DFT results

r2SCAN+U gives CaCo$_{2}$Mn$_{2}$O$_{8}$ [Imm2] (remark: the magnetic order is undecided) a total magnetic moment per atom of 0.46 μB/atom. r2SCAN+rVV10 predicts that InSbSe [C2/m] has a total magnetic moment per atom of 0.00 μB/atom. r²SCAN gives SrLaMgRuO₆ [P2₁] a bulk modulus B of 148 GPa. r2SCAN+rVV10 predicts that a (120) slab of MgZn$_{3}$O$_{4}$ [Pmn2$_{1}$] has a surface energy σ of 1.43 J/m2. r²SCAN predicts that ZnSnSb2 [I-42d] has a volume of 31.5 Å³ per atom. r²SCAN predicts that RaMn$_{2}$As$_{2}$ [I4/mmm] has a bulk modulus B of 49 GPa. r2SCAN+rVV10 gives Y$_{6}$Ir$_{5}$ [Immm] a bulk modulus B of 121 GPa. r²SCAN predicts that a (0001) slab of B$_{6}$P [R$\bar{3}$m] (remark: may be polar) has a surface energy σ of 3.14 J/m2. GW (G₀W₀@r2SCAN) predicts that CaMgF$_{4}$ [P2$_{1}$/c] has a theoretical band gap of 12.23 eV. r²SCAN predicts that the (100) surface of KSr3Nb4O12 [Im-3m] has a surface energy σ of 1.22 J/m2. r2SCAN, harmonic gives Ni5Zn2Ge [I4/mmm] a minimum optical phonon frequency at q = 0 (r2SCAN, imaginary given as negative) of 140 1/cm, an ω$_{max}$(Γ) (r2SCAN, no LO-TO splitting) of 272 1/cm, a r2SCAN frequency of the softest cell-doubling mode (imaginary shown as negative) of 20 1/cm, a largest-magnitude imaginary frequency in the r2SCAN phonon spectrum (shown as negative, 0 if none) of 0 1/cm, a maximum phonon frequency (r2SCAN) of 285 1/cm and an average phonon frequency ⟨ω⟩ calculated with r2SCAN of 182 1/cm. r²SCAN predicts that Ag$_{2}$GeTeSe$_{2}$ [Imm2] has a bulk modulus B of 47 GPa. r2SCAN+U with the gap of HSE06, with independent particles gives double perovskite La$_{2}$NiTiO$_{6}$ a k$_{film}$(248 nm) of 0.34 and a film n at 248 nm of 2.82. phonons at Γ and the response to a field (r2SCAN+rVV10) gives LiBC [P6$_{3}$/mmc] an AMSET input static dielectric constant ε$_{0}$ of 15.1 and an effective polar optical phonon energy of 71 meV. r²SCAN gives Sr3Al2O6 [Cm] an elastic shear modulus of 27 GPa and a Young's modulus of elasticity of 71 GPa. r²SCAN predicts that Na3Ba2Si2 [Cmmm] has a bulk modulus B of 14 GPa.